At the r2SCAN meta-GGA level, the antiphase domain boundary on (110) in cubic BeTe (beryllium telluride) (space group F-43m) (periodic images 30 Å apart) (remark: not checked against measurements) shows a calculated band gap reduction of 2.302 eV, a valence band maximum relative to that of the perfect crystal of 1.157 eV and a ΔEc relative to the perfect crystal (positive = higher in energy) of -1.145 eV.